Task: estimate the DFT-r2SCAN result for a K₂TeOF₄(010) slab (space group No. 63) (K termination above TeF₄).
Answer: scalar surface stress ½ Tr f (positive if tensile) 0.0 N/m

Q: What does r2SCAN+rVV10 give for a Sr₂ZrTe₄(011) slab (space group No. 55) (Te termination above Sr)?
A: The scalar surface stress ½ Tr f (positive if tensile) is 0.2 N/m.

Q: What does DFT-r2SCAN give for the (001) surface of LuZrSb (space group I4/mmm) (ending in Lu over Sb)?
A: The scalar surface stress ½ Tr f (positive if tensile) is -0.7 N/m.

Task: estimate the DFT-r2SCAN result for a TmPtAl(001) slab (space group No. 62) (Tm termination above Pt).
Answer: scalar surface stress ½ Tr f (positive if tensile) 1.8 N/m